DFT results

Within DFT (r2SCAN), CdIn$_{4}$I$_{6}$ (space group P4/mnc) is found to have a calculated density of 5.37 g/cm3, an energy relative to the most stable decomposition products of 6 meV atom⁻¹ and an energy of cohesion of 2.24 eV per atom.

Y2V2O7 (space group Fd-3m) was studied in r²SCAN+U, where its calculated density equals 5.20 g/cm3 and its energy relative to the most stable decomposition products equals 40 meV atom⁻¹.